Simulation summary

Compound  Case  Functional  Remark  Result
Si(001) surface covered with SiO2  Si dangling bond (backed by three Si, a centre of the Pb family) near the interface, 0.9 Å into the Si from interface 1, total charge 0, reaction: Si• + H2 → Si-H + H  DFT-HSE06  one path at one site in one model; the released atom ends up bonded, not free; this method missed its lab check  energy of the initial state relative to the neutral dangling bond alone and H2 in the gas 0.19 eV; energy of the transition state relative to the neutral dangling bond alone and H2 in the gas 0.70 eV
silicon dangling bond with C_2O back-bonds near the interface of a SiO2 layer on 3C-SiC(001)  0.8 Å into the 3C-SiC from interface 2, total charge 0, reaction: Si• + H2 → Si-H + H  DFT-r2SCAN  one path at one site in one model; the same calculation in HSE06 missed its lab check  energy of the initial state relative to the neutral dangling bond alone and H2 in the gas -0.02 eV; energy of the transition state relative to the neutral dangling bond alone and H2 in the gas 1.24 eV; energy of the final state relative to the neutral dangling bond alone and H2 in the gas 1.20 eV; reaction energy from separated reactants to separated products 1.28 eV